DFT results

Calculations on Ta-site La in tantalum molybdenum nitride TaMoN in P4/nmm, no. 129 (1/8 substitution) with DFT-r2SCAN yield a ΔE_sub of 1.71 eV.
With PET-OMat-S (machine-learned potential), we obtain for Hg-site Au in sodium mercury fluoride Na₃HgF₆ in R3, no. 146 (1/4 substitution) a ΔE_sub of -0.23 eV.
With DFT (LDA), we obtain for S-site Se in IrSF in R3m, no. 160 (1/16 substitution) (remark: doubtful: it includes the strain energy of another functional's geometry) a ΔE_sub of 0.58 eV.
Calculations on In-site Hg in intermetallic Ti₆MnIn₂ in P6̄2m, no. 189 (1/6 substitution) with MACE-MPA-0 (machine-learned potential) yield a ΔE_sub of 0.21 eV.